DFT results

Crystal & Case & Method & Remark & N↑ − N↓ in the atom's Voronoi cell [electrons] \\
\hline
monoclinic HfO$_2$ & Sc$_{Hf}$-Ti$_{Hf}$ associate, charge 0, spin 1/2, about C1 symmetry, nucleus: Ti with 7 O at 1.82 to 2.36 Å, part of the defect, 4.23 Å from the atom with the most spin & r2SCAN on HSE06 geometries & a lower, rearranged state exists & -0.002 \\